Computed values

At the DD-PBE0 on HSE06 geometries level, Ge on Al's site next to Si on Al's site in wurtzite AlN [P63mc] (charge -1, spin 1/2, about Cs symmetry, nucleus: Si with 4 N at 1.68 to 1.81 Å, part of the defect, 3.47 Å from the atom with the most spin) (remark: this charge is never the stable one) shows a net spin on the atom (in its Voronoi cell) of 0.009 electrons. At the HSE06 on r2SCAN geometries level, an O atom (bonded to 1 Ga and 3 Zn; 3.54 Å from the defect) at an O vacancy holding two H (charge +2; as one H on metal and a hydroxyl; the missing O was bonded to 1 Ga and 3 Zn; nearest metals Ga at 1.7 Å, Zn at 2.3 Å, Zn at 2.8 Å, Zn at 3.0 Å and Zn at 3.4 Å) in amorphous oxide of Ga and Zn in the atomic ratio 1:2 (remark: such values missed their lab check; a learned potential made the glass) shows a quadrupole coupling C_Q of ¹⁷O of -3.06 MHz. According to r2SCAN+rVV10, the band of the symmetric C-H stretch of CH3 bonded to Si (3 modes per cell) at the reacting site after the step Si-H* + SiMe3(NMe2) → Si-SiMe3* + HNMe2 on Si(111), with one H on each top Si atom (1.2 nm² cell) (remark: not checked against measurements; the product may have lower forms) has an infrared intensity (per cell, field normal to the surface) of 11 km/mol. According to r2SCAN molecular dynamics, one impact of a neutral 50 eV Ar atom on F-bearing amorphous SiO2, rearranged (θ_i = 0°, aim point 0.1 Å off the centre of the largest gap between the top atoms, impact parameters 1.84 Å to F (0.5 Å below the top) and 1.56 Å to O (1.2 Å below the top), T = 0 K, depth zero at the host's topmost atom and positive inward) (remark: one trajectory, not a mean; a learned potential made the glass) has a distance from the projectile to its nearest atom (at 539.3 fs) of 2.42 Å. According to rev-vdW-DF2, MoCl5 on NH-precovered Mo(321) (10.8 NH/nm²) (cell cross-section 1.11 nm^2) (remark: the layer rearranges into a higher form than its reference, and a lower one may exist) has a shortest bond from adsorbate Mo to surface Mo of 2.50 Å, a shortest bond from adsorbate Cl to surface Mo of 2.52 Å and a longest Mo-Cl bond length within the adsorbate of 2.60 Å. At the r2SCAN on HSE06 geometries level, a defect pair of a substitutional Fe impurity at the Ga site and a substitutional F impurity at the N site in wurtzite gallium(III) nitride (charge +1, spin 2, about Cs symmetry, nucleus: Ga with 4 N at 1.91 to 1.95 Å, 3.31 Å from the atom with the most spin) (remark: the isotropic part lacks core polarization; in a test radical the isotropic part was over 25% off the all-electron value) shows an isotropic ⁶⁹Ga hyperfine coupling a of 13.3 MHz and an axial ⁶⁹Ga hyperfine coupling b (A∥ = a + 2b) of 1.12 MHz. At the ωB97X-D3(BJ) level, the ligand-exchange pathway from BBr3 + SiH2I2 to BBr2I + SiH2BrI in the gas phase shows a B-Br distance (reacting bond in the first reactant) of 1.89 Å, a B-Br Mayer bond order (reacting bond in the first reactant) of 1.38, a Hirshfeld charge on the B in the first reactant of 0.09 e, a Si-I distance (reacting bond in the second reactant) of 2.41 Å, a Si-I Mayer bond order (reacting bond in the second reactant) of 1.18 and a Hirshfeld charge on the Si in the second reactant of 0.24 e. According to DFT-LDA, the 8-formula-unit perovskite BaZrO3 cell containing 1 La and 1 Li in place of Ba atoms (lowest-energy configuration found, zero stress, space group Pm, pseudocubic axes a ≤ b ≤ c, single-domain response at 0 K and constant strain) (remark: not checked against measurements; the field probably drives it into or near another form; the cell is polar, so this may be a frozen ferroelectric's response) has a permittivity between fields of ±1 MV/cm (along c) of 79.2, a polarization induced by 1 MV/cm (along c, in the stiffer sense) of 4.99 μC/cm², an energy density stored at 1 MV/cm (along c, in the stiffer sense) of 2.53 J/cm³, a polarization induced by 1 MV/cm (along c, in the softer sense) of 8.85 μC/cm² and an energy density stored at 1 MV/cm (along c, in the softer sense) of 5.23 J/cm³. According to HSE06 on r2SCAN geometries, an O atom (bonded to 1 Ga and 2 Zn; 3.57 Å from the defect) at interstitial H (charge +1; as a hydroxyl; nearest metals Zn at 2.4 Å, Ga at 2.4 Å, Zn at 2.4 Å, Ga at 2.6 Å and Zn at 3.0 Å) in amorphous oxide of Ga and Zn in the atomic ratio 1:1 (remark: such values missed their lab check; a learned potential made the glass) has a quadrupole coupling C_Q of ¹⁷O of 5.41 MHz. At the level of a mean-field microkinetic model on optB88-vdW//rev-vdW-DF2 (worse than guessing on published processes), thermal ALD of TaSi2 on Si-terminated TaSi2(10-12) from Ta(CH3)3Cl2, then SiH4, then H2 (doses: 10 Pa for 2 s then 100 Pa for 10 s then 100 Pa for 10 s, with 5 s purges) (remark: this model missed its lab check; the model has no sink for the precursor's carbon, so any that stays limits growth; saturation is unsure, as dense layers rebuild the surface; no growth of TaSi2, with solid SiC favoured; that may be false, as this functional puts deposition too far uphill; a gap in growth may be false, as a full layer can jam in the model) shows a net Si growth per cycle (300 °C) of 0.0069 atoms/nm². According to r2SCAN+rVV10//rev-vdW-DF2, the reaction PtF3* → PtF2* + F* on Pt(111) (remark: this method puts whole depositions too far uphill) has a reaction energy (each species adsorbed separately) of 0.26 eV. At the rev-vdW-DF2 level, the reaction CH3C(C)C(C)CH3* → 2 CH3CC* on Ru/Si-terminated CsCl-type RuSi(110) precovered with 14.4 Si per nm² (cell cross-section 0.97 nm^2) (remark: the surface itself rearranges; the barrier may be too low, as DFT didn't follow the whole path) shows a C-C distance in the transition state (breaking bond) of 3.16 Å, a magnitude of the transition state's imaginary frequency (rigid slab) of 41 cm-1, a net Bader charge on the adsorbate in the transition state of -1.98 e and a zero-point correction to the forward barrier of -0.16 eV.